{"compound": "OSb2Sr4", "space_group": "I4mm", "method": "PBEsol", "calculated smallest direct gap [eV]": 0.999}